Computed values

Compound	Symmetry	Case	Theory	Remark	Ionization potential (IP) [eV]	experimental value
CdHg2S3	No. 9	(010)-oriented surface, d_slab = 12.4 Å	PBEsol	-	5.61	-
MnAs2F12	No. 2	nanosheet, 2L	LDA+U	-	8.94	-
AgCuF6	No. 148	(10-10)-oriented surface, d_slab = 4.5 Å	optPBE-vdW	-	9.08	-
Ga4AlP5	R3m	(11-20) surface, 5.8 Å film	AM05	-	5.36	-
MgPb4Se5	C2/m	(100) surface, 6.1 Å film	r²SCAN	-	4.76	-
perovskite LuGaO3	-	(100)-oriented surface, d_slab = 11.0 Å	HISS	-	7.90	-
SrRu2O6	P63/mcm	(10-11) surface, 4.1 Å film	mBEEF	-	6.01	-
MgZnS2	No. 122	(110)-oriented surface, d_slab = 5.9 Å	BLYP	-	5.74	-
MgZn3O4	No. 139	(100)-oriented surface, d_slab = 4.3 Å	r²SCAN	-	5.01	-
LuSbI6	C2	sheet, 2 layers	LDA	-	6.38	-
indium(III) telluride	No. 167	(10-11)-oriented surface, d_slab = 9.2 Å	HSE06	doubtful: this k-mesh is coarse for a metal	5.80	-
AcZn2VN4	No. 121	(100)-oriented surface, d_slab = 8.0 Å	HSE06	-	5.62	-
Ba2GaSnAs	P21/m	(010) surface, 9.2 Å film	HSE12	-	3.41	-
KAuBr3	No. 12	(100)-oriented surface, d_slab = 16.2 Å	optB88-vdW	-	5.75	-
zircon-type ScAsO4	I41/amd	(110) surface, 9.5 Å film	r²SCAN	-	8.24	-
barite (barium sulfate)	-	(001)-oriented surface, d_slab = 7.1 Å	r²SCAN	-	7.00	-
CoCl3	P-31m	sheet, 2 layers	HISS	-	8.87	-
Bi2Sb2STe5	No. 10	nanosheet, thickness 1 layer	sX-LDA	-	5.58	-
SrPb2F6	Immm	(001) surface, 18.6 Å film	sX-LDA	-	7.41	-
perovskite YGaO3	Pnma	(100) surface, 5.5 Å film	HSE06	-	6.68	-
brookite TiO2	Pbca	(010) surface, 9.2 Å film	PBEsol	-	7.92	TiO2 (anatase, I41/amd): ionisation energy = 7.3 eV (valence band maximum relative to vacuum)
tin monosulfide	No. 19	(010)-oriented surface, d_slab = 8.9 Å	HSE06	-	5.13	SnS (Pnma): ionisation energy = 4.71 eV (single crystal, 300 K, XPS)
AcSCl	No. 216	(110)-oriented surface, d_slab = 12.3 Å	HSE06	-	5.57	-
SrCuAs	-	(11-20)-oriented film, ca. 8 Å thick, in the ordered crystal's own setting	TM	-	3.33	-
Pb4SnS5	No. 166	(11-20)-oriented surface, d_slab = 8.3 Å	TASK	-	4.29	-
MgZn3SeTe3	No. 8	(010)-oriented surface, d_slab = 6.4 Å	LDA	-	5.78	-
NiGaF6	No. 148	(10-10)-oriented surface, d_slab = 7.1 Å	HSE06	doubtful: this k-mesh is coarse for a metal	11.13	-
Ga4AlAs4Sb	No. 160	(11-20)-oriented surface, d_slab = 4.1 Å	r²SCAN	-	5.45	-
Na2HgSe2	No. 139	(100)-oriented surface, d_slab = 10.6 Å	LDA	-	3.78	-
Hg3ZnTe4	R3m	(11-20) surface, 6.8 Å film	HISS	-	5.64	-
monoclinic Lu2O3	C2/m	(100) surface, 4.5 Å film	HSE06	-	6.10	-
Ga5NAs4	Imm2	(100) surface, 5.8 Å film	LDA	-	5.20	-